Computed values

r2SCAN meta-GGA predicts that spinel MgIn2O4 (Fd-3m, no. 227) has a ΔHf of -2.13 eV/atom. PBE+D3 gives Ga4AlPAs4 (I-4m2, no. 119) a ΔHf of -0.40 eV/atom. MACE-MPA-0 (machine-learned potential) predicts that Pd4Ag5Sn3 (P3m1, no. 156) has a ΔHf of -0.22 eV/atom. r2SCAN meta-GGA gives Rb2PdAgF6 (I4/mmm, no. 139) (remark: doubtful: it includes the strain energy of another functional's geometry) a ΔHf of -2.11 eV/atom. vdW-DF predicts that In6PNAs2Sb2 (Cm, no. 8) has a ΔHf of -0.08 eV/atom. DFT-LDA gives Ir4C (Pm-3m, no. 221) a ΔHf of 0.69 eV/atom. RPBE gives Hf2Ti2AlN3 (P63/mmc, no. 194) (remark: doubtful: it includes the strain energy of another functional's geometry) a ΔHf of -1.25 eV/atom. vdW-DF-cx gives Pt4BiSb7 (R3, no. 146) (remark: doubtful: it includes the strain energy of another functional's geometry) a ΔHf of -0.35 eV/atom. optB88-vdW gives In3Se2S (Cm, no. 8) (remark: doubtful: it includes the strain energy of another functional's geometry) a ΔHf of -0.58 eV/atom. r2SCAN meta-GGA predicts that In2NAs (P3m1, no. 156) has a ΔHf of 0.01 eV/atom. SevenNet-l3i5 (machine-learned potential) predicts that a 2D sheet of Bi2Sb2SeTe5 (Cm, no. 8) (1 layer) (remark: doubtful: it includes the strain energy of another functional's geometry) has a ΔHf of -0.21 eV/atom. PET-OMAD-S+D3(BJ) (machine-learned potential) predicts that a 2D sheet of BiSbI6 has a ΔHf of -0.64 eV/atom.